Calculations on Cd₂Hg₃ZnTe₆ (P3m1, no. 156) (P3m1 ordering, 30% unlike pairs) with DFT-LDA (remark: doubtful: it includes the strain energy of another functional's geometry) yield an E − E(P3m1 order, 20% unlike pairs) of 0.547 meV per atom.

Calculations on molybdenum monocarbide (MoC) (F4̄3m, no. 216) with GGA-PBE yield a volume of 12.9 A^3/atom.

Calculations on MnCoPd₃Ni₃ (P4̄m2, no. 115) (biaxially strained by +3% in the (100) plane) with GGA-PBEsol yield a calculated E_gap of 0.00 eV.

With optB86b-vdW, we obtain for a sheet of TiFeCl₆ a highest spin magnetic moment among all atomic sites of 3.536 Bohr magnetons.

Calculations on L11 CuNi with GGA-PBEsol yield a ⟨vF⟩ of 3.609 10⁵ m/s.

With r²SCAN, we obtain for MoSi3C4 (P3m1) a density ρ of 4.331 g/cc, a mean nearest-neighbour distance of 1.910 Å, a lattice parameter a of 3.095 Å, a length of lattice vector c of 21.10 Å and an avg. NN distance at the Mo site (4 neighbors) of 2.033 Å.

With GGA-PBEsol, we obtain for BaSrZr₂O₆ (Amm2, no. 38) a volume of 14.4 A^3/atom.

With DFT-LDA, we obtain for KLaCr₂O₆ (P4/mmm, no. 123) (pressurized to 4 GPa) a density of electronic states g(E) within roughly 0.2 eV on either side of the Fermi level of 0.510 states/eV per atom, a spin polarisation in the vicinity of the Fermi level of 98.16 % and a highest spin magnetic moment among all atomic sites of 1.994 Bohr magnetons.

Calculations on a sheet of Sb₄S₃SeTe₂ (uniaxial strain εxx = +2%, x ∥ shortest lattice vector) with GGA-PBEsol yield a lowest zone-center optical phonon frequency (negative if imaginary) of 26.62 cm^-1.

Calculations on ordered Hf₀.₅Zr₀.₅Se₂ (P2₁/m, no. 11) (-2% axial strain in the [100] direction) with GGA-PBE yield an average electron effective mass of 0.36 mₑ.

With GGA-PBEsol, we obtain for TiNiGe2 (Pmn21) (-2.25% uniaxial strain along [100]) a lattice parameter a of 3.785 Å, a lattice parameter b of 5.871 Å, a length of lattice vector c of 5.144 Å, a density ρ of 7.316 g/cc, a mean nearest-neighbour distance of 2.428 Å and a minimum first-shell coordination distance d_min of Ti of 2.555 Å.

Calculations on TiTa₃O₈ (P4/mmm, no. 123) with MACE-MPA-0 (machine-learned potential) yield a volume of 10.3 A^3/atom.

Calculations on Ba₂ZrSnO₆ (P4/mmm, no. 123) (-0.5% axial strain in the [100] direction) with GGA-PBEsol (remark: doubtful) yield a direction-averaged hole mass mh (harmonic mean) of 1.341 mₑ.

Calculations on Ga₂AlNP₂ (P3m1, no. 156) with GGA-PBEsol yield a formation energy from the elements of -0.30 eV atom⁻¹.

Calculations on rutile-type nickel difluoride with GGA-PBE yield a highest spin magnetic moment among all atomic sites of 1.639 Bohr magnetons. Measurements on it find an ordered moment of 2 μB (rutile, for Ni).

With r²SCAN, we obtain for a sheet of Bi2S3 a lowest zone-center optical phonon frequency (negative if imaginary) of 29.35 cm^-1.